DFT results

1. CePdSb2 [P4/nmm]: DFT-r2SCAN formation energy per atom -0.9 eV/atom
2. NiRh4Zn5 [P4/mmm]: DFT-r2SCAN formation energy per atom -0.4 eV/atom
3. Mn5Rh3 [Cmmm]: DFT-r2SCAN formation energy per atom -0.4 eV/atom
4. Mn2O14RaSi4Sr2 [C2]: r2SCAN+U formation energy per atom -3.0 eV/atom
5. AuRa4 [Pm-3m]: DFT-r2SCAN formation energy per atom -0.3 eV/atom
6. As5K8NbPb [C2/c]: r2SCAN+rVV10 formation energy per atom -0.6 eV/atom
7. Sr3Ir2C [C2/c]: DFT-r2SCAN formation energy per atom -0.3 eV/atom
8. C21H44LiN3Si2 [P1]: r2SCAN+rVV10 formation energy per atom -0.2 eV/atom